HfIn2Rh8Ti5 (space group P2/m, #10); DFT-PBEsol (remark: doubtful: the cell and its end members may not have kept one structure); energy of mixing from Hf3Rh4In and Ti3Rh4In in the R-3m structure: 5.407 meV/atom